BeF2 [I-4m2]; r²SCAN; enthalpy of formation -3.5 eV atom⁻¹ [expt.: BeF2 (β, cristobalite): formation enthalpy = -244.7 kcal/mol (298 K)]
BaSnS2 [R-3m]; r²SCAN+rVV10; calculated band-gap energy 1.6 eV [expt.: BaSnS2 (monoclinic, P21/c): band gap = 2.4 eV]
Lu3Co9In2 [Cmmm]; r²SCAN (remark: the magnetic order is undecided); magnetic moment 1.0 μ_B/atom
MgSiO2(OH)2 [Pm]; DD-r²SCANH; calculated band-gap energy 9.2 eV
FeNiAs2 [Pmc21], nonmagnetic calculation; r²SCAN; cell volume per atom 13 Å3/atom
Na2SrO2 [Fdd2]; r²SCANh; calculated band-gap energy 3.5 eV
CsIBr [I4/mmm]; r²SCANh; calculated band-gap energy 3.0 eV
Ni3O4 [Imma]; r²SCAN+U+rVV10; site magnetic moment (max.) 1.72 μB; μ_0M_s 0.00 T; absolute value of the spin polarization at E_F 100 %; energy advantage of parallel spin alignment over the best alternative arrangement -70 meV per magnetic atom
MgNiO2(OH)2 [Pm], no spin; r²SCAN; enthalpy of formation -1.4 eV atom⁻¹
antifluorite K2Te; DD-RSH-CAM with spin-orbit coupling; offset of the lowest direct gap above the band gap calculated with DD-RSH-CAM 0.04 eV
Rb2SiO3 [Cmcm]; HSE; calculated direct band gap 5.17 eV; theoretical density 3.67 g/cc
NaInSi2O6 pyroxene; GGA-PBE; magnetic moment 0.0 μ_B/atom